a Si3≡Si• dangling bond near the HfO2/Si(001) interface (0.6 Å into the Si from interface 1, the upper (001) face of Si against HfO2, total charge 0, reaction: Si-H + HF → Si-F + H2) was studied in r2SCAN+rVV10 (remark: one path at one site in one model; not checked against measurements), where its energy of the initial state with respect to a lone neutral passivated site and a free HF molecule equals -0.16 eV, its TS energy vs. isolated neutral passivated site + HF(g) equals 1.02 eV, its product-state energy referenced to the isolated neutral passivated defect and gaseous HF equals -0.56 eV and its reaction energy referenced to isolated reactants, with the products fully separated equals -0.88 eV.